* orthorhombic OsTb₃B₇ (Cmcm, orthorhombic): DFT (r2SCAN) (remark: 4f moments left out) magnetic moment per atom 0.0 μB/atom
* orthorhombic MnLuGe₂ (Cmmm, orthorhombic): DFT (r2SCAN) magnetic moment per atom 0.0 μB/atom
* orthorhombic Y₄AsTe₃ (Cmmm, orthorhombic): r²SCAN+rVV10 magnetic moment per atom 0.0 μB/atom
* NbSn (P63/mmc): DFT (r2SCAN) magnetic moment per atom 0.0 μB/atom